DFT results

Formula  Space group  System  Functional  Remark  Result
MgSnZn2Te4  I-4  -  HSE06  -  CBM effective mass 0.44 m_e
YAlCO  #166  -  LDA  doubtful: it includes the strain energy of another functional's geometry  formation energy per atom -1.86 eV atom⁻¹
RbNaZn2P2  P-3m1  -  r2SCAN+rVV10  -  calculated smallest direct gap 1.338 eV
As2EuMg2  P-3m1, trigonal  -0.5% biaxial strain parallel to (0001)  PBEsol  -  lowest optical-branch frequency at the BZ center (negative for an imaginary mode) 104.9 cm^-1
InSbSeTe2  C2/m  +3% uniaxial strain along [010]  r2SCAN+D3(BJ)  -  lowest optical-branch frequency at the BZ center (negative for an imaginary mode) 38.38 cm^-1
Sr<sub>4</sub>RuN<sub>4</sub>  #15  -  LDA  -  density of states within about 0.4 eV of the Fermi energy 0.485 states/eV per atom
Sr<sub>2</sub>MgSe<sub>3</sub>  #164  at the lattice parameters of Sr<sub>2</sub>MgS<sub>3</sub>  LDA  -  calculated smallest direct gap 2.524 eV
SrAl<sub>2</sub>S<sub>2</sub>Se<sub>2</sub>  #66  -  PET-OMat-S (machine-learned potential)  -  Debye characteristic temperature from elastic data 271.9 K
Na2LiMoF6  Fm-3m  -  HSE06  -  formation energy per atom -2.73 eV atom⁻¹
In2Ga6Se7S  P3m1  -  rVV10  -  cell volume per atom 26.5 A^3/atom
ordered W<sub>0.5</sub>Mo<sub>0.5</sub>Si<sub>2</sub>  #129  -  r2SCAN+SOC  -  density of states within about 0.4 eV of the Fermi energy 0.088 states/eV per atom
Nb<sub>2</sub>Pd  #129  at a pressure of 2 GPa  HSE06  without LO-TO splitting  highest optical phonon frequency at Γ 257 cm^-1
ScRuNiIn  #216  -  LDA  -  elastic constant C<sub>44</sub> 86.90 GPa; Poisson's ratio ν<sub>H</sub> in the Hill approximation 0.323; polycrystalline longitudinal sound velocity 5.460 km/s; polycrystalline transverse sound velocity 2.791 km/s; Debye characteristic temperature from elastic data 376.6 K
RuPdZnGa  #47  -  r2SCAN  -  formation energy per atom -0.45 eV atom⁻¹
YBi<sub>3</sub>O<sub>4</sub>Se<sub>2</sub>  #38  +0.5% equibiaxial strain in (001)  r2SCAN  -  calculated smallest direct gap 2.226 eV
AgMgBi  F-43m  at 3 GPa  HSE03  without LO-TO splitting  highest optical phonon frequency at Γ 170 cm^-1
LaPdBi<sub>2</sub>  #129  -  PBEsol  -  calculated bandgap 0.00 eV
Ni<sub>3</sub>C (nickel carbide)  #167  -1.2% equibiaxial strain in (0001)  r2SCAN  -  strain along the (0001) plane normal 1.371 %
Sc<sub>2</sub>Al<sub>2</sub>AsS<sub>3</sub>  #44  -  r2SCAN  -  formation energy per atom -1.20 eV atom⁻¹
MoTa<sub>3</sub>Nb<sub>2</sub>C<sub>3</sub>  #156  -  PBEsol  -  cell volume per atom 13.5 A^3/atom
defect chalcopyrite manganese thiogallate  -  -  HSE06  doubtful: two programs disagree under PBEsol  average nearest-neighbor distance 2.309 Å; distance from gallium to the closest atom in its first coordination shell 2.285 Å; longest Ga bond length in the first coordination shell 2.291 Å
Pt<sub>4</sub>Pd<sub>4</sub>MgCd  #12  -  PET-OMat-S (machine-learned potential)  -  shear modulus (VRH average) 53.23 GPa; Hill-averaged Young's modulus 144.4 GPa; highest zone-center phonon frequency of the computed cell 295.3 cm^-1; Poisson's ratio ν<sub>H</sub> in the Hill approximation 0.356; polycrystalline longitudinal sound velocity 4.123 km/s; polycrystalline transverse sound velocity 1.949 km/s
Ta<sub>2</sub>Ni  #139  -  r2SCAN  without LO-TO splitting  highest optical phonon frequency at Γ 211 cm^-1
RbScO<sub>2</sub>  #194  -  evGW0@PBEsol  -  calculated smallest direct gap 6.169 eV
Cd4ZnSeTe4  I-4m2  -2.25% biaxial strain in the (001) plane  PBEsol  -  calculated smallest direct gap 0.543 eV
GaBP<sub>2</sub>  #115  -  PET-OMat-S (machine-learned potential)  -  cell volume per atom 15.9 A^3/atom
Zr<sub>6</sub>Ti<sub>4</sub>AgAu  #139  -  EAM (force field)  -  shear modulus (VRH average) 29.39 GPa; Hill-averaged Young's modulus 80.88 GPa; elastic constant C<sub>11</sub> 136.0 GPa; elastic constant C<sub>12</sub> 94.87 GPa; elastic constant C<sub>13</sub> 102.0 GPa; elastic constant C<sub>33</sub> 113.9 GPa
GaAlB2P4  Amm2  -  r2SCAN  doubtful  CBM effective mass 0.37 m_e
GaB<sub>2</sub>N<sub>2</sub>P  #156  -  LAK  doubtful: it includes the strain energy of another functional's geometry  formation energy per atom -0.16 eV atom⁻¹
TaW2Nb  Immm  -  r2SCAN+D3(BJ)-ATM+SOC  -  density of states within about 0.4 eV of the Fermi energy 0.735 states/eV per atom
RbK2LaBr6  R3, #146  -  r2SCAN  -  unit cell dimension a 8.217 Å; c 21.43 Å; calculated density 3.109 g/cm^3; average nearest-neighbor distance 3.062 Å
SO2Cl2  Fdd2  at 6 GPa  r2SCAN+D3(BJ)  -  cell volume per atom 16.5 A^3/atom